compound	symmetry	case	theory	remark	²⁹Si principal hyperfine coupling constant (smallest in magnitude) [MHz]	intermediate-magnitude principal value of the ²⁹Si hyperfine tensor [MHz]	silicon-29 hyperfine interaction along the principal axis of strongest coupling [MHz]
Si	-	pair made of a zinc substitutional and copper in an interstitial position (Zn_Si–Cu_i), charge 0, spin 1/2, about Cs symmetry, nucleus: Si with 4 Si at 2.35 to 2.36 Å, 3.81 Å from the atom with the most spin, mean of 2 alike	HSE	the isotropic part lacks core polarization	-4.00	-4.16	-11.5
4H-SiC	-	pair made of fluorine in an interstitial position and oxygen in an interstitial position (F_i–O_i), 4H polytype, charge 0, spin 1/2, about Cs symmetry, nucleus: Si with 4 C at 1.88 to 1.91 Å, 4.6 Å from the atom with the most spin	HSE	this charge is never the stable one; the isotropic part lacks core polarization	-21.4	-22.1	-35.8
beta-Si3N4	P63/m, No. 176	hafnium at the silicon position (Hf_Si), charge -1, spin 1/2, about Cs symmetry, nucleus: Si with 4 N at 1.72 to 1.74 Å, 4.6 Å from the atom with the most spin	HSE	the isotropic part lacks core polarization	-61.6	-61.8	-72.9
α-quartz SiO2	-	pair made of carbon at the silicon position and nitrogen at the oxygen position (C_Si–N_O), charge 0, spin 1/2, about C1 symmetry, nucleus: Si with 4 O at 1.61 to 1.64 Å, 3.62 Å from the atom with the most spin	HSE	the isotropic part lacks core polarization	-1.79	-2.10	-4.11
InGaZnO4	P2/m	Si on Ga's site next to interstitial O, Ga and Zn ordered in rows, charge 0, spin 1/2, about C1 symmetry, nucleus: Si with 5 O at 1.70 to 1.74 Å, part of the defect, 1.7 Å from the atom with the most spin	HSE	this charge is never the stable one; the isotropic part lacks core polarization	31.5	32.6	34.1
sinoite (Si2N2O)	-	silicon vacancy defect (Vac_Si), charge -3, spin 1/2, about C1 symmetry, nucleus: Si with 3 N at 1.63 to 1.77 Å and 1 O at 1.65 Å, 3.01 Å from the atom with the most spin	HSE	the isotropic part lacks core polarization	9.05	9.43	10.7
zinc-blende SiGe	-	pair made of a germanium vacancy defect and fluorine in an interstitial position (Vac_Ge–F_i), an ordered alloy, charge -1, spin 1, about Cs symmetry, nucleus: Si with 4 Ge at 2.40 to 2.42 Å, 2.42 Å from the atom with the most spin, mean of 2 alike, the lower in isotropic coupling's size of 2 such	HSE	the isotropic part lacks core polarization	-8.10	-9.09	-16.3